First-principles data

At the optB88-vdW on rev-vdW-DF2 geometries level, an ordered monolayer of the thiol C12H26S (R-SH → RS* + ½ H2, R = dodecyl) on clean cobalt (0001) surface (surface density 5.44 molecules per nm², 2 in each cell) (remark: not checked against measurements; uncertain by about 0.2 μB) shows a Δμ_spin of the ferromagnetic slab (coated − uncoated) of -0.4 μB per molecule.
At the BEEF-vdW on rev-vdW-DF2 geometries level, an ordered monolayer of the amine C12H27N (R-NH2 → RNH2*, R = dodecyl) on bare Ni(111) (4.81 molecules per nm², 1 per cell) (remark: not checked against measurements; uncertain by about 0.2 μB) shows a Δμ_spin of the ferromagnetic slab (coated − uncoated) of -0.2 μB per molecule.